DFT results

[DD-r²SCAN] corundum (aluminum(III) oxide), Mo replacing Al (Mo_{Al}), μ_tot(q = +2) = 1 μB, μ_tot(q = +1) = 2 μB (remark: from an extrapolated curve; such barriers missed their lab check, and real ones can be far lower): classical hole trapping barrier from configuration-coordinate potential energy curves, defect charge +1 before capture = 0.66 eV
[HSE06 hybrid DFT] antiferrodistortive strontium titanium trioxide, Ru replacing Ti (Ru_{Ti}), μ_tot(q = 0) = 2 μB, μ_tot(q = -1) = 1 μB (remark: the carrier changes its orbital on the way; depends on the cell's size; may include a distortion of the host itself; from an extrapolated curve; such barriers missed their lab check, and real ones can be far lower): ΔE_b for electron capture, q = 0 (classical, from potential energy curves along the configuration coordinate) = 0.01 eV, classical hole trapping barrier from configuration-coordinate potential energy curves, defect charge -1 before capture = 0.75 eV
[HISS] β-Ga2O3 (C2/m), S on O's site next to a vacancy of Ga, on the Ga site with 4 O neighbours at a mean 1.84 Å and the O site with 3 Ga neighbours at a mean 1.87 Å, net spin 1 μB at charge +2 and 0 μB at charge +1, in a metastable form at charge +1 (remark: it has rearranged away from the named sites; one charge is never the lowest (negative U); the same atoms are lower as another defect; the host also self-traps holes; such barriers missed their lab check, and real ones can be far lower): classical hole trapping barrier from configuration-coordinate potential energy curves, defect charge +1 before capture = 0.84 eV, nonradiative hole capture barrier in the Marcus approximation, charge state +1 before capture = 0.58 eV
[r2SCAN meta-GGA] diamond cubic elemental silicon, Te–Al complex (Te_{Si}–Al_{Si}), μ_tot(q = +1) = 0 μB, μ_tot(q = 0) = 1 μB (remark: depends on the cell's size; such barriers missed their lab check, and real ones can be far lower): ΔE_b for electron capture, q = +1 (classical, from potential energy curves along the configuration coordinate) = 0.02 eV, Marcus-theory energy barrier to electron capture, initial charge +1 = 0.01 eV
[HSE06 hybrid DFT] monoclinic hafnium(IV) oxide, H–S complex (Hᵢ–S_{O}), O site type: 3 × Hf at mean 2.08 Å, spin polarization 1 μB at q = +2 and 0 μB at q = +1 (remark: it has rearranged away from the named sites; one charge is never the lowest (negative U); from an extrapolated curve; such barriers missed their lab check, and real ones can be far lower): ΔE_b for electron capture, q = +2 (classical, from potential energy curves along the configuration coordinate) = 1.21 eV
[r2SCAN meta-GGA] HfZrO4 (Pc), Ga on Hf's site next to a vacancy of O, on the O site with 2 Hf + 1 Zr neighbours at a mean 2.11 Å, net spin 1 μB at charge +2 and 0 μB at charge +1 (remark: one charge would lose its carrier to a band; the host also self-traps holes; from an extrapolated curve; such barriers missed their lab check, and real ones can be far lower): classical hole trapping barrier from configuration-coordinate potential energy curves, defect charge +1 before capture = 0.34 eV, nonradiative hole capture barrier in the Marcus approximation, charge state +1 before capture = 0.35 eV
[HSE06 hybrid DFT] wurtzite gallium mononitride, Sc–P complex (Sc_{Ga}–P_{N}), μ_tot(q = +1) = 1 μB, μ_tot(q = 0) = 0 μB (remark: the pair isn't bound at some charges; from an extrapolated curve; such barriers missed their lab check, and real ones can be far lower): classical hole trapping barrier from configuration-coordinate potential energy curves, defect charge 0 before capture = 0.02 eV, nonradiative hole capture barrier in the Marcus approximation, charge state 0 before capture = 0.02 eV
[HSE06 hybrid DFT] wurtzite aluminium nitride, W replacing Al (W_{Al}), μ_tot(q = 0) = 3 μB, μ_tot(q = -1) = 4 μB (remark: the spin is unsure; such barriers missed their lab check, and real ones can be far lower): ΔE_b for electron capture, q = 0 (classical, from potential energy curves along the configuration coordinate) = 0.08 eV, Marcus-theory energy barrier to electron capture, initial charge 0 = 0.02 eV
[HISS] β-trisilicon tetranitride (P6₃/m), O–P complex (Oᵢ–P_{Si}), spin-polarized, total moment 0 μB at charge state +1 and 1 μB at charge state 0, not the lowest-energy structure but a metastable one at charge state 0 (remark: the pair isn't bound at some charges; the carrier changes its orbital on the way; from an extrapolated curve; such barriers missed their lab check, and real ones can be far lower): ΔE_b for electron capture, q = +1 (classical, from potential energy curves along the configuration coordinate) = 0.02 eV
[r2SCAN meta-GGA] m-zirconium(IV) oxide, N interstitial defect (Nᵢ), spin-polarized, total moment 1 μB at charge state 0 and 0 μB at charge state -1, not the lowest-energy structure but a metastable one at charge state 0 (remark: one charge is never the lowest (negative U); such barriers missed their lab check, and real ones can be far lower): ΔE_b for electron capture, q = 0 (classical, from potential energy curves along the configuration coordinate) = 0.26 eV, Marcus-theory energy barrier to electron capture, initial charge 0 = 0.19 eV
[HISS] C-type scandium sesquioxide, F replacing O (F_{O}), μ_tot(q = +1) = 0 μB, μ_tot(q = 0) = 1 μB (remark: from an extrapolated curve; such barriers missed their lab check, and real ones can be far lower): ΔE_b for electron capture, q = +1 (classical, from potential energy curves along the configuration coordinate) = 0.08 eV, Marcus-theory energy barrier to electron capture, initial charge +1 = 0.09 eV
[HISS] cubic yttrium sesquioxide (Ia3̄), Cu replacing Y (Cu_{Y}), on Y bonded to 6 O at 2.28 Å on average, magnetization 1 μB per cell at charge +1 and 2 μB per cell at charge 0, not the lowest-energy form at charge 0 (remark: the host also self-traps holes; from an extrapolated curve; such barriers missed their lab check, and real ones can be far lower): classical hole trapping barrier from configuration-coordinate potential energy curves, defect charge 0 before capture = 0.00 eV
[r2SCAN meta-GGA] 3C-carborundum (F4̄3m), Ag replacing Si (Ag_{Si}), μ_tot(q = +1) = 2 μB, μ_tot(q = 0) = 3 μB (remark: the carrier changes its orbital on the way; from an extrapolated curve; such barriers missed their lab check, and real ones can be far lower): classical hole trapping barrier from configuration-coordinate potential energy curves, defect charge 0 before capture = 0.00 eV
[DD-r²SCAN] bixbyite In2O3 (Ia-3), N on O's site, net spin 1 μB at charge +2 and 0 μB at charge +1 (remark: one charge is never the lowest (negative U); such barriers missed their lab check, and real ones can be far lower): ΔE_b for electron capture, q = +2 (classical, from potential energy curves along the configuration coordinate) = 0.00 eV, Marcus-theory energy barrier to electron capture, initial charge +2 = 0.00 eV
[r2SCAN meta-GGA] hexagonal La2O3 (P-3m1), Cr on La's site, net spin 1 μB at charge +2 and 2 μB at charge +1 (remark: the host also self-traps holes; such barriers missed their lab check, and real ones can be far lower): classical hole trapping barrier from configuration-coordinate potential energy curves, defect charge +1 before capture = 0.00 eV, nonradiative hole capture barrier in the Marcus approximation, charge state +1 before capture = 0.00 eV
[HSE06 hybrid DFT] rutile SnO2 (P42/mnm), Ca on Sn's site, net spin 2 μB at charge +2 and 3 μB at charge +1, in a metastable form at charge +2 (remark: may be a broken-symmetry spin state; the spin is unsure; one charge would lose its carrier to a band; the carrier's state changes on the way, so the curve is extrapolated; the carrier changes its orbital on the way; from an extrapolated curve; such barriers missed their lab check, and real ones can be far lower): ΔE_b for electron capture, q = +2 (classical, from potential energy curves along the configuration coordinate) = 0.59 eV, Marcus-theory energy barrier to electron capture, initial charge +2 = 0.77 eV